Relaxed structures from a DFT study of Os on Ga's site in InGaAs2 (P-4m2)

They can include metastable forms and reference structures, such as a clean host or a free molecule. Learned potentials proposed many of the starting structures, and made any amorphous part.

A periodic cell (As128Ga63In64Os, charge +1), relaxed in HSE06:
256
Lattice="-16.6389 0 11.8529 16.6389 0 11.8529 0 16.6389 -11.8529" pbc="T T T"
As -0.008 14.554 -10.259
As -2.086 16.632 -7.519
In -0.001 8.322 -5.93
In -0.004 12.479 -5.932
As 0 6.24 -4.335
As -4.161 10.398 -4.332
As 0 10.402 -4.335
As 4.159 10.402 -4.335
As -8.326 14.563 -4.325
As -4.164 14.557 -4.33
As 0.007 14.564 -4.343
As 4.151 14.564 -4.343
As 8.323 14.557 -4.33
Ga -2.071 6.24 -2.958
Ga 2.079 6.25 -2.973
Ga -6.24 10.399 -2.964
Ga -2.08 10.404 -2.967
Ga 2.079 10.406 -2.969
Ga 6.239 10.404 -2.967
Ga -6.245 14.558 -2.959
Ga -2.082 14.568 -2.968
Ga 2.079 14.565 -2.964
Ga 6.241 14.568 -2.969
Ga 10.404 14.559 -2.96
As -2.083 8.322 -1.597
As 2.079 8.324 -1.6
As -6.239 12.478 -1.595
As -2.076 12.485 -1.601
As 2.079 12.483 -1.599
As 6.235 12.485 -1.601
In -4.16 4.162 0.005
In 0.017 4.175 -0.002
In 4.141 4.175 -0.001
In -4.162 8.322 -0.001
In -0.001 8.328 -0.009
In 4.159 8.329 -0.009
In 8.32 8.323 -0.001
In -8.318 12.475 -0.001
In -4.158 12.482 -0.004
In 0 12.482 -0.003
In 4.158 12.482 -0.003
In 8.317 12.482 -0.004
In 12.477 12.476 -0.001
In -16.622 16.624 -0.002
In -12.498 16.623 -0.002
In -8.321 16.635 0.005
In 12.479 16.636 0.005
As -4.14 2.08 1.596
As -8.321 6.24 1.595
As -4.164 6.243 1.595
As -0.008 6.245 1.593
As 4.166 6.245 1.593
As 8.322 6.243 1.595
As -12.478 10.399 1.594
As -8.32 10.396 1.593
As -4.16 10.401 1.592
As -0.002 10.399 1.593
As 4.161 10.399 1.593
As 8.319 10.402 1.593
As 12.479 10.396 1.593
As -12.473 14.554 1.594
As -8.317 14.555 1.595
As -4.16 14.557 1.595
As -0.001 14.557 1.595
As 4.16 14.558 1.595
As 8.319 14.558 1.595
As 12.476 14.555 1.595
As 0.09 2.08 1.655
As 4.067 2.08 1.655
Ga 2.079 6.237 2.933
Ga -14.56 14.562 2.933
Ga -6.231 2.08 2.971
Ga -2.078 2.08 2.995
Os 2.078 2.08 2.964
Ga 6.236 2.08 2.994
Ga -10.4 6.239 2.963
Ga -6.243 6.242 2.965
Ga -2.089 6.248 2.963
Ga 6.247 6.248 2.963
Ga 10.401 6.242 2.965
Ga -14.559 10.409 2.956
Ga -10.397 10.396 2.962
Ga -6.24 10.399 2.963
Ga -2.083 10.402 2.961
Ga 2.079 10.389 2.955
Ga 6.242 10.402 2.961
Ga 10.399 10.399 2.963
Ga 14.556 10.396 2.962
Ga -10.392 14.55 2.964
Ga -6.237 14.556 2.965
Ga -2.081 14.558 2.963
Ga 2.08 14.553 2.961
Ga 6.24 14.559 2.963
Ga 10.396 14.556 2.965
Ga 14.55 14.551 2.964
As 2.079 0.092 4.272
As 2.079 4.068 4.273
As -6.241 4.161 4.333
As -2.087 4.167 4.334
As 6.244 4.167 4.333
As -10.399 8.318 4.331
As -6.243 8.319 4.334
As -2.084 8.323 4.331
As 2.079 8.299 4.33
As 6.242 8.323 4.331
As 10.401 8.319 4.334
As -14.559 12.499 4.33
As -10.396 12.475 4.331
As -6.237 12.478 4.334
As -2.081 12.479 4.331
As 2.08 12.469 4.329
As 6.24 12.48 4.331
As 10.396 12.479 4.334
As 14.555 12.476 4.331
As -10.395 16.632 4.333
As -6.24 16.637 4.332
As 2.079 16.636 4.329
In -8.323 0.001 5.929
In -4.17 -0.001 5.936
In -0.016 0.018 5.929
In 4.174 0.018 5.929
In 8.328 -0.001 5.935
In -0.017 4.142 5.929
In 4.174 4.142 5.929
In -8.324 4.158 5.929
In -4.17 4.16 5.936
In 8.328 4.16 5.935
In 12.482 4.158 5.928
In -12.479 8.322 5.923
In -8.323 8.316 5.93
In -4.164 8.321 5.928
In -0.004 8.319 5.921
In 4.162 8.319 5.921
In 8.322 8.321 5.927
In 12.482 8.316 5.93
In -12.476 12.479 5.921
In -8.316 12.477 5.927
In -4.157 12.481 5.93
In -0.001 12.476 5.923
In 4.16 12.476 5.923
In 8.316 12.481 5.93
In 12.475 12.477 5.927
As -12.48 2.079 7.517
As -8.325 2.079 7.525
As -4.166 2.08 7.526
As -0.003 2.08 7.533
As 4.16 2.08 7.533
As 8.324 2.08 7.526
As 12.483 2.079 7.525
As -12.481 6.24 7.518
As -8.327 6.235 7.528
As -4.164 6.242 7.524
As 0.007 6.235 7.511
As 4.151 6.235 7.51
As 8.322 6.241 7.523
As 12.485 6.235 7.527
As -8.319 10.398 7.522
As -4.16 10.4 7.522
As 0 10.397 7.518
As 4.159 10.397 7.518
As 8.319 10.4 7.521
As -4.154 14.563 7.527
As 0 14.558 7.518
As 4.159 14.558 7.518
Ga -10.407 2.079 8.89
Ga -6.248 2.08 8.895
Ga -2.092 2.08 8.899
Ga 2.079 2.08 8.9
Ga 6.25 2.08 8.899
Ga 10.406 2.079 8.894
Ga -10.41 6.241 8.895
Ga -6.246 6.239 8.894
Ga -2.082 6.231 8.885
Ga 2.079 6.234 8.89
Ga 6.24 6.23 8.884
Ga 10.404 6.239 8.893
Ga -6.24 10.399 8.89
Ga -2.08 10.394 8.886
Ga 2.079 10.393 8.885
Ga 6.239 10.394 8.886
Ga 2.079 14.548 8.88
Ga -2.071 14.557 8.895
Ga 6.23 14.557 8.895
As -14.56 4.161 10.246
As -10.405 0.008 10.27
As -6.244 0 10.261
As -2.082 0 10.261
As 2.079 0 10.261
As 6.241 0.001 10.261
As 10.402 0 10.261
As -10.405 4.151 10.27
As -6.244 4.159 10.261
As -2.082 4.159 10.262
As 2.079 4.16 10.262
As 6.24 4.159 10.261
As 10.402 4.159 10.261
As 14.563 4.151 10.269
As -10.398 8.323 10.256
As -6.239 8.32 10.258
As -2.076 8.313 10.252
As 2.079 8.315 10.254
As 6.235 8.313 10.252
As 10.398 8.319 10.257
As -6.241 12.479 10.258
As -2.082 12.476 10.256
As 2.079 12.475 10.254
As 6.241 12.475 10.256
In -4.158 8.316 11.849
In 8.317 8.316 11.849
In -0.001 12.47 11.844
In 4.16 12.47 11.844
In -4.164 -0.001 11.856
In -0.001 0 11.856
In 4.16 0 11.856
In 8.323 -0.001 11.856
In -8.321 4.162 11.858
In -4.164 4.16 11.856
In -0.002 4.16 11.856
In 4.16 4.16 11.856
In 8.322 4.16 11.856
In 0.001 8.316 11.851
In 4.158 8.316 11.851
As -8.341 2.079 13.449
As -4.171 2.079 13.45
As -0.004 2.079 13.449
As 4.162 2.08 13.449
As 8.329 2.08 13.449
As -4.16 6.24 13.448
As -0.001 6.241 13.449
As 4.159 6.241 13.449
As -0.002 10.399 13.447
Ga -6.25 2.079 14.824
Ga -2.086 2.079 14.817
Ga 2.079 2.08 14.816
Ga 6.245 2.08 14.817
Ga -2.081 6.239 14.816
Ga 2.079 6.245 14.814
As -2.081 -0.001 16.183
As 6.24 0 16.183
As 10.398 -0.002 16.186
As -6.24 4.161 16.185
As -2.082 4.159 16.183
As 2.079 4.162 16.182
As 6.24 4.159 16.183
As -2.081 8.318 16.184
As 2.08 8.329 16.182
In -4.157 0 17.781
In 0 -0.001 17.775
In 4.159 -0.001 17.775
In 0 4.16 17.775
In 4.159 4.16 17.776
As 0 2.079 19.37
Ga -2.074 2.079 20.742
Ga 2.079 2.08 20.732
As -2.076 0.008 22.122
As 2.079 -0.001 22.099

A periodic cell (As128Ga63In64Os, charge +1), relaxed in DD-r2SCAN (8% exact exchange):
256
Lattice="-16.5781 0 11.8196 16.5781 0 11.8196 0 16.5781 -11.8196" pbc="T T T"
As -0.007 14.501 -10.227
As -2.078 16.572 -7.502
In -0.001 8.292 -5.913
In -0.004 12.433 -5.914
As 0 6.218 -4.319
As -4.146 10.361 -4.315
As 0 10.364 -4.318
As 4.143 10.363 -4.318
As -8.295 14.51 -4.31
As -4.148 14.504 -4.313
As 0.007 14.509 -4.324
As 4.136 14.509 -4.324
As 8.292 14.504 -4.313
Ga -2.064 6.219 -2.95
Ga 2.072 6.227 -2.963
Ga -6.217 10.361 -2.954
Ga -2.073 10.366 -2.958
Ga 2.072 10.367 -2.959
Ga 6.216 10.366 -2.958
Ga -6.222 14.506 -2.951
Ga -2.075 14.515 -2.958
Ga 2.072 14.511 -2.953
Ga 6.218 14.514 -2.958
Ga 10.366 14.506 -2.951
As -2.075 8.292 -1.596
As 2.072 8.293 -1.598
As -6.217 12.433 -1.594
As -2.069 12.439 -1.599
As 2.072 12.437 -1.597
As 6.212 12.439 -1.599
In -4.146 4.148 0.005
In 0.014 4.159 -0.003
In 4.129 4.159 -0.003
In -4.147 8.292 0
In -0.001 8.298 -0.009
In 4.144 8.298 -0.009
In 8.29 8.292 -0.001
In -8.288 12.43 0
In -4.143 12.437 -0.003
In 0 12.436 -0.001
In 4.143 12.436 -0.001
In 8.286 12.436 -0.003
In 12.431 12.43 0
In -12.449 16.564 -0.003
In -8.289 16.575 0.005
In 12.432 16.575 0.005
As -4.127 2.072 1.595
As -8.29 6.218 1.595
As -4.148 6.22 1.595
As -0.007 6.222 1.593
As 4.15 6.221 1.593
As 8.291 6.22 1.595
As -12.433 10.362 1.594
As -8.29 10.359 1.593
As -4.145 10.364 1.593
As -0.002 10.361 1.594
As 4.145 10.361 1.594
As 8.289 10.364 1.592
As 12.433 10.359 1.592
As -12.428 14.501 1.593
As -8.287 14.502 1.595
As -4.145 14.505 1.595
As -0.001 14.505 1.596
As 4.144 14.504 1.596
As 8.288 14.505 1.595
As 12.43 14.502 1.595
As 0.086 2.072 1.651
As 4.058 2.072 1.65
Ga 2.072 6.216 2.927
Ga -14.507 10.37 2.948
Ga 2.072 10.352 2.948
Ga -14.506 14.507 2.927
Ga -6.208 2.072 2.963
Ga -2.072 2.072 2.983
Os 2.072 2.072 2.955
Ga 6.216 2.072 2.983
Ga -10.361 6.217 2.955
Ga -6.22 6.219 2.957
Ga -2.08 6.224 2.955
Ga 6.224 6.224 2.955
Ga 10.363 6.219 2.957
Ga -10.359 10.359 2.954
Ga -6.217 10.361 2.955
Ga -2.075 10.364 2.954
Ga 6.219 10.363 2.954
Ga 10.361 10.361 2.955
Ga 14.503 10.359 2.954
Ga -10.354 14.498 2.955
Ga -6.215 14.503 2.957
Ga -2.073 14.505 2.955
Ga 2.072 14.5 2.954
Ga 6.217 14.505 2.955
Ga 10.358 14.503 2.957
Ga 14.498 14.498 2.955
As 2.072 0.086 4.26
As -6.217 4.146 4.317
As 2.072 4.058 4.26
As -2.078 4.151 4.317
As 6.221 4.151 4.317
As -10.361 8.289 4.316
As -6.22 8.289 4.318
As -2.076 8.292 4.316
As 2.072 8.271 4.315
As 6.22 8.292 4.316
As 10.363 8.289 4.318
As -10.359 12.431 4.316
As -6.215 12.433 4.318
As -2.074 12.434 4.316
As 2.072 12.424 4.314
As 6.217 12.434 4.316
As 10.358 12.433 4.318
As 14.502 12.431 4.316
As -14.507 12.452 4.315
As -10.357 16.572 4.317
As 2.072 16.575 4.314
In -8.292 0.001 5.912
In -4.154 -0.001 5.919
In -0.015 0.015 5.913
In 4.158 0.015 5.913
In 8.297 0 5.919
In -8.292 4.144 5.912
In -4.154 4.145 5.919
In -0.015 4.13 5.913
In 4.158 4.13 5.913
In 8.297 4.145 5.919
In 12.435 4.144 5.912
In -12.434 8.292 5.907
In -8.293 8.287 5.913
In -4.148 8.291 5.911
In -0.004 8.29 5.906
In 4.147 8.289 5.906
In 8.292 8.291 5.911
In 12.436 8.287 5.914
In -12.431 12.433 5.906
In -8.287 12.432 5.911
In -4.142 12.436 5.914
In -0.001 12.43 5.907
In 4.144 12.43 5.907
In 8.285 12.436 5.914
In 12.43 12.432 5.911
As -12.434 2.072 7.5
As -8.293 2.072 7.507
As -4.149 2.072 7.509
As -0.001 2.072 7.515
As 4.145 2.072 7.515
As 8.292 2.072 7.509
As 12.436 2.072 7.507
As -12.435 6.218 7.501
As -8.295 6.213 7.51
As -4.148 6.219 7.506
As 0.007 6.214 7.495
As 4.136 6.214 7.495
As 8.292 6.219 7.506
As 12.439 6.213 7.51
As -8.289 10.36 7.505
As -4.146 10.362 7.504
As 0 10.359 7.502
As 4.143 10.359 7.502
As 8.289 10.362 7.505
As -4.139 14.51 7.51
As 0 14.505 7.501
As 4.143 14.505 7.501
Ga -10.367 2.072 8.864
Ga -6.223 2.072 8.87
Ga -2.082 2.072 8.874
Ga 2.072 2.072 8.875
Ga 6.226 2.072 8.874
Ga 10.367 2.072 8.87
Ga -10.37 6.219 8.869
Ga -6.222 6.217 8.869
Ga -2.075 6.208 8.861
Ga 2.072 6.212 8.866
Ga 6.218 6.208 8.861
Ga 10.366 6.217 8.869
Ga -6.217 10.361 8.865
Ga -2.073 10.356 8.861
Ga 2.072 10.355 8.86
Ga 6.216 10.356 8.861
Ga -2.064 14.504 8.869
Ga 2.072 14.496 8.856
Ga 6.208 14.504 8.869
As -10.365 0.008 10.235
As -6.219 0.001 10.228
As -2.074 0.001 10.229
As 2.072 0 10.23
As 6.217 0.001 10.229
As 10.363 0 10.228
As -14.506 4.145 10.215
As -10.365 4.137 10.235
As -6.219 4.144 10.228
As -2.074 4.144 10.229
As 2.072 4.144 10.23
As 6.217 4.144 10.229
As 10.363 4.144 10.228
As 14.508 4.137 10.235
As -10.36 8.292 10.224
As -6.217 8.29 10.225
As -2.069 8.283 10.22
As 2.072 8.285 10.223
As 6.212 8.283 10.22
As 10.36 8.29 10.226
As -6.218 12.433 10.225
As -2.075 12.43 10.224
As 2.071 12.43 10.221
As 6.218 12.43 10.224
In -4.148 0 11.823
In -0.001 0 11.824
In 4.145 0 11.824
In 8.292 -0.001 11.823
In -8.289 4.148 11.824
In -4.148 4.145 11.823
In -0.001 4.145 11.824
In 4.145 4.145 11.824
In 8.292 4.145 11.823
In -4.143 8.286 11.817
In 0 8.286 11.818
In 4.143 8.286 11.818
In 8.286 8.286 11.817
In -0.001 12.425 11.811
In 4.144 12.425 11.811
In 0.014 16.564 11.817
As -8.308 2.072 13.415
As -4.155 2.072 13.416
As -0.004 2.072 13.416
As 4.147 2.072 13.416
As 8.298 2.072 13.416
As -4.145 6.218 13.414
As -0.001 6.218 13.415
As 4.144 6.218 13.415
As -0.002 10.362 13.413
Ga -6.226 2.072 14.782
Ga -2.078 2.072 14.777
Ga 2.072 2.072 14.775
Ga 6.222 2.072 14.777
Ga -2.073 6.217 14.775
Ga 2.072 6.222 14.773
As -6.218 -0.001 16.137
As -2.074 0 16.134
As 6.218 0 16.134
As 10.361 -0.001 16.136
As -6.218 4.146 16.137
As -2.074 4.145 16.134
As 2.072 4.148 16.133
As 6.217 4.145 16.134
As -2.074 8.289 16.135
As 2.072 8.299 16.134
In -4.143 0.001 17.732
In -0.001 -0.001 17.726
In 4.144 -0.001 17.726
In -0.001 4.145 17.726
In 4.144 4.145 17.726
As 0 2.072 19.32
Ga -2.068 2.072 20.684
Ga 2.072 2.072 20.675
As 2.072 -0.001 22.035
As -2.07 0.008 22.055

A periodic cell (As128Ga63In64Os, charge +1), relaxed in r2SCAN:
256
Lattice="-16.6122 0 11.8448 16.6122 0 11.8448 0 16.6122 -11.8448" pbc="T T T"
As -0.007 14.531 -10.247
As -2.082 16.606 -7.519
In -0.001 8.309 -5.925
In -0.004 12.458 -5.926
As 0 6.231 -4.327
As -4.154 10.382 -4.323
As 0 10.384 -4.326
As 4.152 10.384 -4.326
As -8.312 14.539 -4.318
As -4.157 14.533 -4.322
As 0.007 14.538 -4.332
As 4.145 14.538 -4.332
As 8.309 14.534 -4.322
Ga -2.068 6.232 -2.957
Ga 2.076 6.239 -2.969
Ga -6.23 10.383 -2.961
Ga -2.077 10.388 -2.964
Ga 2.076 10.389 -2.965
Ga 6.229 10.388 -2.964
Ga -6.235 14.535 -2.957
Ga -2.079 14.544 -2.965
Ga 2.076 14.54 -2.96
Ga 6.231 14.544 -2.965
Ga 10.387 14.535 -2.957
As -2.079 8.309 -1.6
As 2.076 8.31 -1.602
As -6.229 12.459 -1.598
As -2.073 12.465 -1.603
As 2.076 12.462 -1.601
As 6.225 12.465 -1.603
In -4.154 4.156 0.005
In 0.013 4.166 -0.001
In 4.139 4.166 -0.002
In -4.155 8.309 0
In -0.001 8.314 -0.008
In 4.153 8.314 -0.008
In 8.307 8.309 0
In -8.305 12.456 0
In -4.152 12.462 -0.003
In 0 12.462 -0.001
In 4.152 12.462 -0.001
In 8.304 12.462 -0.003
In 12.457 12.456 0
In -16.599 16.6 -0.002
In -12.473 16.6 -0.002
In -8.306 16.609 0.005
In 12.458 16.609 0.005
As -4.136 2.077 1.599
As -8.307 6.231 1.599
As -4.156 6.233 1.599
As -0.007 6.234 1.598
As 4.159 6.234 1.598
As 8.308 6.233 1.599
As -12.458 10.383 1.598
As -8.307 10.38 1.597
As -4.154 10.385 1.597
As -0.002 10.382 1.598
As 4.154 10.382 1.598
As 8.306 10.385 1.597
As 12.458 10.38 1.597
As -12.454 14.531 1.598
As -8.304 14.532 1.599
As -4.153 14.535 1.599
As -0.001 14.535 1.6
As 4.153 14.534 1.6
As 8.305 14.535 1.599
As 12.456 14.532 1.599
As 0.088 2.077 1.657
As 4.064 2.076 1.657
Ga 2.076 6.228 2.936
Ga -14.536 14.537 2.936
Ga -6.221 2.076 2.969
Ga -2.075 2.076 2.988
Os 2.076 2.076 2.962
Ga 6.227 2.076 2.988
Ga -10.383 6.23 2.962
Ga -6.232 6.232 2.963
Ga -2.084 6.237 2.962
Ga 6.236 6.237 2.961
Ga 10.384 6.232 2.963
Ga -14.536 10.391 2.954
Ga -10.381 10.381 2.96
Ga -6.23 10.383 2.962
Ga -2.08 10.385 2.96
Ga 2.076 10.374 2.954
Ga 6.231 10.385 2.96
Ga 10.382 10.383 2.962
Ga 14.532 10.381 2.96
Ga -10.376 14.529 2.962
Ga -6.228 14.533 2.963
Ga -2.078 14.535 2.962
Ga 2.076 14.531 2.96
Ga 6.229 14.535 2.962
Ga 10.38 14.533 2.963
Ga 14.528 14.528 2.962
As 2.076 0.088 4.266
As 2.076 4.065 4.266
As -6.23 4.154 4.325
As -2.082 4.159 4.325
As 6.234 4.159 4.325
As -10.382 8.306 4.324
As -6.233 8.306 4.326
As -2.08 8.309 4.324
As 2.076 8.289 4.324
As 6.232 8.309 4.324
As 10.384 8.306 4.326
As 2.076 12.45 4.322
As -14.536 12.476 4.324
As -10.38 12.456 4.324
As -6.228 12.459 4.326
As -2.078 12.46 4.324
As 6.23 12.459 4.324
As 10.38 12.459 4.326
As 14.532 12.456 4.324
As -10.379 16.606 4.325
As 2.076 16.609 4.322
In -8.309 0.001 5.925
In -4.162 -0.001 5.932
In -0.013 0.014 5.925
In 4.165 0.014 5.925
In 8.314 0 5.932
In -0.013 4.139 5.925
In 4.165 4.139 5.925
In -8.309 4.152 5.924
In -4.162 4.154 5.932
In 8.314 4.154 5.932
In 12.461 4.153 5.925
In -12.459 8.309 5.919
In -8.31 8.304 5.926
In -4.157 8.308 5.924
In -0.004 8.307 5.918
In 4.156 8.307 5.919
In 8.309 8.308 5.924
In 12.461 8.304 5.926
In -12.457 12.458 5.919
In -8.304 12.458 5.924
In -4.151 12.461 5.926
In -0.001 12.456 5.919
In 4.153 12.456 5.919
In 8.302 12.461 5.926
In 12.456 12.457 5.924
As -12.46 2.077 7.518
As -8.31 2.077 7.524
As -4.157 2.077 7.525
As -0.002 2.076 7.531
As 4.153 2.076 7.531
As 8.309 2.077 7.526
As 12.462 2.077 7.524
As -12.461 6.231 7.518
As -8.312 6.226 7.526
As -4.157 6.232 7.523
As 0.007 6.227 7.513
As 4.145 6.227 7.513
As 8.309 6.232 7.523
As 12.464 6.226 7.527
As -8.306 10.382 7.522
As -4.154 10.383 7.522
As 0 10.381 7.519
As 4.152 10.381 7.519
As 8.306 10.383 7.522
As -4.148 14.539 7.527
As 0 14.535 7.518
As 4.152 14.535 7.518
Ga -10.388 2.077 8.883
Ga -6.236 2.077 8.888
Ga -2.086 2.077 8.892
Ga 2.076 2.076 8.893
Ga 6.238 2.077 8.892
Ga 10.388 2.077 8.889
Ga -10.392 6.232 8.888
Ga -6.235 6.23 8.887
Ga -2.079 6.221 8.88
Ga 2.076 6.225 8.885
Ga 6.231 6.221 8.88
Ga 10.387 6.23 8.888
Ga -6.23 10.383 8.884
Ga -2.077 10.378 8.88
Ga 2.076 10.377 8.879
Ga 6.229 10.378 8.88
Ga -2.068 14.533 8.888
Ga 2.076 14.526 8.876
Ga 6.22 14.533 8.888
As -6.232 0 10.249
As 10.384 0 10.249
As -14.536 4.154 10.237
As -6.232 4.153 10.249
As 10.384 4.153 10.249
As -10.381 8.309 10.245
As -6.229 8.307 10.246
As -2.073 8.3 10.241
As 2.076 8.303 10.244
As 6.225 8.3 10.241
As 10.381 8.307 10.246
As -6.231 12.459 10.246
As -2.079 12.456 10.245
As 2.076 12.455 10.242
As 6.231 12.456 10.245
As -10.386 0.007 10.255
As -2.078 0.001 10.25
As 2.076 0 10.25
As 6.23 0.001 10.25
As -10.386 4.146 10.255
As 14.537 4.146 10.255
As -2.078 4.152 10.25
As 2.076 4.153 10.25
As 6.23 4.152 10.25
In -4.157 0 11.849
In -0.001 0 11.848
In 4.153 0 11.849
In 8.309 0 11.849
In -8.306 4.156 11.849
In -4.157 4.154 11.849
In -0.001 4.153 11.848
In 4.153 4.153 11.848
In 8.309 4.154 11.849
In -4.152 8.303 11.842
In 0 8.304 11.843
In 4.152 8.304 11.843
In 8.304 8.303 11.842
In -0.001 12.451 11.836
In 4.153 12.451 11.836
As -8.324 2.077 13.444
As -4.163 2.077 13.446
As -0.004 2.077 13.446
As 4.155 2.077 13.446
As 8.315 2.077 13.446
As -4.153 6.231 13.444
As -0.001 6.231 13.445
As 4.153 6.231 13.445
As -0.002 10.383 13.443
Ga -6.239 2.077 14.814
Ga -2.082 2.077 14.808
Ga 2.076 2.077 14.807
Ga 6.234 2.076 14.808
Ga -2.078 6.23 14.806
Ga 2.076 6.235 14.804
As -6.23 -0.001 16.17
As -2.079 0 16.168
As 6.23 0 16.168
As 10.382 -0.001 16.17
As -6.23 4.155 16.17
As -2.078 4.153 16.168
As 2.076 4.156 16.167
As 6.23 4.153 16.168
As -2.078 8.306 16.169
As 2.076 8.316 16.167
In -4.151 0.001 17.77
In -0.001 0 17.764
In 4.152 0 17.764
In -0.001 4.154 17.765
In 4.152 4.154 17.764
As 0 2.077 19.363
Ga -2.072 2.077 20.728
Ga 2.076 2.077 20.72
As -2.075 0.007 22.1
As 2.076 -0.001 22.082
